Computed values

r2SCAN on HSE06 geometries gives V$_{Si}$-H$_{i}$ in 4H-carborundum (4H polytype, charge 0, spin 3/2, on the hexagonal site of Si, about C3v symmetry, nucleus: C with 1 H at 1.11 Å and 3 Si at 1.87 Å, 3.34 Å from the atom with the most spin) (remark: a state with opposed spins is lower; not HSE06's ground state; in a test radical the isotropic part was over 25% off the all-electron value) a ¹³C Fermi contact term a of 7.51 MHz and a b(¹³C) (where A∥ = a + 2b) of 1.81 MHz.